rhombohedral AlCuF6 (R-3) by r2SCAN+rVV10 → average volume per atom 10 Å^3/atom
monoclinic Cu2Se3Si (Cc) by HSEsol → average volume per atom 20 Å^3/atom
Cu2ReBr6 (P-3) by r2SCAN+rVV10 → average volume per atom 25 Å^3/atom
Pd2ThS4 (I41/a) by r2SCAN+rVV10 → average volume per atom 20 Å^3/atom